First-principles data

Calculations on ordered RuGa₀.₅Al₀.₅ [Fm3̄m] with r²SCAN yield an absorption of a small sphere in water (400 to 700 nm) of 25 μm²/μm³ and an absorption of a small sphere in water (700 to 1350 nm) of 3.6 μm²/μm³.
With r²SCAN, we obtain for Ni (nickel) [I4/mmm] an absorption of a small sphere in water (400 to 700 nm) of 14 μm²/μm³ and an absorption of a small sphere in water (700 to 1350 nm) of 3.5 μm²/μm³.
With r²SCAN, we obtain for Ca₃Ni₄Si₄N₃ [I4/mmm] an absorption of a small sphere in water (400 to 700 nm) of 21 μm²/μm³ and an absorption of a small sphere in water (700 to 1350 nm) of 13 μm²/μm³.
With r²SCAN, we obtain for Zr2AlSb3 [P-4m2] an absorption of a small sphere in water (400 to 700 nm) of 8.8 μm²/μm³ and an absorption of a small sphere in water (700 to 1350 nm) of 5.7 μm²/μm³.
Calculations on La₄PtAg₃ [Pmm2] with r²SCAN yield an absorption of a small sphere in water (400 to 700 nm) of 27 μm²/μm³ and an absorption of a small sphere in water (700 to 1350 nm) of 6.3 μm²/μm³.
With r²SCAN, we obtain for Ca₂MgCu₃Ga₄ [P4̄m2] an absorption of a small sphere in water (400 to 700 nm) of 28 μm²/μm³ and an absorption of a small sphere in water (700 to 1350 nm) of 3.6 μm²/μm³.
With r²SCAN, we obtain for Sr₂Au₂Al₃ [C2/m] an absorption of a small sphere in water (400 to 700 nm) of 19 μm²/μm³ and an absorption of a small sphere in water (700 to 1350 nm) of 6.1 μm²/μm³.
With r²SCAN, we obtain for Ba₂Zn₃In₂ [C2/m] an absorption of a small sphere in water (400 to 700 nm) of 18 μm²/μm³ and an absorption of a small sphere in water (700 to 1350 nm) of 6.4 μm²/μm³.
With r2SCAN+rVV10, we obtain for BaYbAsBr [R3m] an absorption of a small sphere in water (400 to 700 nm) of 8.1 μm²/μm³ and an absorption of a small sphere in water (700 to 1350 nm) of 4.2 μm²/μm³.
Calculations on Sc3ZrNi4 [R-3m] with r²SCAN yield an absorption of a small sphere in water (400 to 700 nm) of 18 μm²/μm³ and an absorption of a small sphere in water (700 to 1350 nm) of 9.7 μm²/μm³.
With r²SCAN, we obtain for Pd2CuAu [P4/mmm] an absorption of a small sphere in water (400 to 700 nm) of 21 μm²/μm³ and an absorption of a small sphere in water (700 to 1350 nm) of 4.8 μm²/μm³.
With r²SCAN, we obtain for CaRhCuGe₂ [I4̄m2] an absorption of a small sphere in water (400 to 700 nm) of 25 μm²/μm³ and an absorption of a small sphere in water (700 to 1350 nm) of 6.7 μm²/μm³.
With r²SCAN, we obtain for Ca8MgCu2 [C2/m] an absorption of a small sphere in water (400 to 700 nm) of 60 μm²/μm³ and an absorption of a small sphere in water (700 to 1350 nm) of 5.1 μm²/μm³.
Calculations on SrCaCuTe₃ [Cmcm] with r2SCAN+rVV10 yield an absorption of a small sphere in water (400 to 700 nm) of 2.4 μm²/μm³ and an absorption of a small sphere in water (700 to 1350 nm) of 16 μm²/μm³.
Calculations on Lu2OsPd [P4/mmm] with r²SCAN yield an absorption of a small sphere in water (400 to 700 nm) of 18 μm²/μm³ and an absorption of a small sphere in water (700 to 1350 nm) of 5.5 μm²/μm³.
With r²SCAN, we obtain for YIr₂PdB [P4/mmm] an absorption of a small sphere in water (400 to 700 nm) of 11 μm²/μm³ and an absorption of a small sphere in water (700 to 1350 nm) of 4.2 μm²/μm³.